At the r²SCAN+rVV10 with HSE06 band edges level, Ni(001) on SnO2(100) (rutile structure) shows a Schottky barrier height for electrons of -0.285 eV. At the r²SCAN+rVV10 level, the BeO (0001)A/rhombohedral LaAlO3 (0001) interface shows an ideal work of separation (W_sep) of 1.87 J m-2, a shortest nearest-neighbour distance across the interface of 1.63 angstrom and an interface dipole potential step ΔV of 0.745 eV.